{"formula": "α-cristobalite SiO2(101) with 4.9 single Si-OH groups per nm²", "case": "reaction O-H* + SiMe3Cl → O-SiMe2Cl* + CH4 (first ligand exchange), 1.63 nm² surface cell", "xc": "r2SCAN+rVV10", "remark": "not checked against measurements", "reactant adsorption energy (negative if bound) [eV]": -0.54, "overall reaction energy at the best site found, separated reactants to separated products [eV]": -1.64}
{"formula": "elementary step AlHCl* + * → AlH* + Cl* on Ni(111)", "xc": "RPBE//rev-vdW-DF2", "Ea from the adsorbed reactant [eV]": 0.16}
{"formula": "C6H6* dissociation to cyclo[CCHCHCHCHCH]* and H* over Cu(111)", "xc": "RPBE//rev-vdW-DF2", "remark": "not checked against measurements", "reaction energy at infinite separation of the adsorbed species [eV]": 1.06}
{"formula": "wurtzite gallium(III) nitride", "sg": "P63mc", "case": "Ru(i), N↑ − N↓ equivalent to 0 μB at q = +2 and 1 μB at q = +1", "xc": "r²SCAN", "remark": "one charge is never the lowest (negative U); such barriers missed their lab check, and real ones can be far lower", "classical h⁺ capture barrier (CCD curve crossing, q_initial = +1) [eV]": 0.40}